First-principles data

1. Hf1 Si1 W1 [Pnma, #62], Zn(Si) center, substitution level 1/8: DFT (LDA) density of states within about 0.4 eV of the Fermi level 0.331 states/eV per atom
2. Fe1 Mn1 Si1 [P3m1, #156], neutral v(Mn) center (8-fold site), 36-atom cell, chemical potentials of the pure elements: optPBE-vdW (remark: not the ground state; doubtful: it includes the strain energy of another functional's geometry) formation energy 1.22 eV
3. Hf3TiSe8 [P2/m], As substituting for Se (site 3 of 4), 12.5% As: r2SCAN-L density of states within about 0.4 eV of the Fermi level 0.265 states/eV per atom
4. Al4 As1 Cs4 Te7 [P1, #1], far configuration: DFT-PBEsol net spin moment of the cell 2 μB, largest spin moment on one atom 0.354 μB, interaction energy of the pair (negative for attraction) -0.013 eV
5. Ag1 Ca2 F8 La1 [I4/mmm, #139], Y(Ca) center, substitution level 1/4: AM05 (remark: doubtful: it includes the strain energy of another functional's geometry) substitution energy 0.98 eV
6. NiAs-type TiSe(11-20) surface, 10.1 Å thick film: DFT-r2SCAN work function 3.84 eV
7. C1 F2 Ti2 [P-3m1, #164]: HSE06+D3(BJ) (remark: doubtful: it includes the strain energy of another functional's geometry) formation energy -2.28 eV per atom
8. Cr1 N3 Sr2(001) surface [P-1, #2], 18.1 Å thick film: DFT-HSE06 ionization energy 3.90 eV
9. Ag3 Na1 S2 [Fd-3m, #227], Ni(Ag) center, substitution level 1/12: DFT-PBEsol substitution energy 0.65 eV
10. In8 Sn3(100) surface [C2/m, #12], 15.3 Å thick film: DFT-r2SCAN mean distance to the nearest neighbour 3.131 Å, shortest distance between two atoms 3.047 Å
11. Ba2 Ca1 O1 P2 Sr1 [Immm, #71]: DFT-PBEsol bulk modulus 53 GPa
12. damiaoite (PtIn2), Sb(Pt) center, substitution level 1/8: DFT-r2SCAN substitution energy 1.53 eV